1. (010) TiNi surface in No. 62, 4.1 Å thin film: r²SCAN mean nearest-neighbor separation 2.302 Å, film thickness (nucleus to nucleus) 1.949 Å, smallest interatomic separation 2.302 Å
2. (110) CaBa<sub>2</sub>TeO<sub>6</sub> surface in No. 225, 11.8 Å thin film: HSE06 mean nearest-neighbor separation 2.114 Å, film thickness (nucleus to nucleus) 11.20 Å, smallest interatomic separation 1.864 Å
3. Y3Ni2AuIn3 in P-62m, (10-10) surface, 6.5 Å film: r²SCAN mean nearest-neighbor separation 2.731 Å, film thickness (nucleus to nucleus) 5.030 Å, smallest interatomic separation 2.609 Å
4. (11-20) AuCs<sub>5</sub>As<sub>2</sub> surface in No. 166, 6.1 Å thin film: HSE06 mean nearest-neighbor separation 3.085 Å, film thickness (nucleus to nucleus) 3.983 Å, smallest interatomic separation 2.498 Å
5. SrCuSF in P4/nmm, (100) surface, 9.7 Å film: HSE06 mean nearest-neighbor separation 2.348 Å, film thickness (nucleus to nucleus) 8.504 Å, smallest interatomic separation 2.234 Å
6. LaNi3Zn2, (110) film, about 12 Å thick (on the ordered crystal's own axes), with Pt for the outermost Ni: GGA-PBEsol mean nearest-neighbor separation 2.499 Å, thickness d from the bottommost to the topmost atom 11.73 Å, distance from a substituted site to the nearest host atom in the film 2.468 Å
7. NiCu in I41/amd, (001) surface, 8.7 Å film: GGA-PBEsol mean nearest-neighbor separation 2.435 Å, film thickness (nucleus to nucleus) 6.984 Å, smallest interatomic separation 2.406 Å
8. (110) Al<sub>8</sub>Rh surface in No. 139, 11.9 Å thin film: r²SCAN mean nearest-neighbor separation 2.710 Å, film thickness (nucleus to nucleus) 10.12 Å, smallest interatomic separation 2.683 Å